single Sb adatom at a densely packed step edge of Au(100) | transition-state theory on r2SCAN+rVV10 (remark: this method missed its lab check on barriers; the prefactor is assumed, and may be tenfold off) | per-path rate constant for interlayer exchange down the step at 25 °C 0.00015 s⁻¹ | per-path rate constant for interlayer exchange down the step at 100 °C 0.27 s⁻¹ | per-path rate constant for interlayer exchange down the step at 250 °C 1300 s⁻¹ | per-path rate constant for interlayer exchange down the step at 400 °C 150000 s⁻¹